The (100) face of W-Fe-Ni compound WFe2Ni [I-4m2, #119] (film 3.6 angstroms in thickness) was studied in r2SCAN, where its average nearest-neighbor distance equals 2.457 Å, its slab thickness between the outermost nuclei equals 2.277 Å and its min. internuclear distance equals 2.399 Å.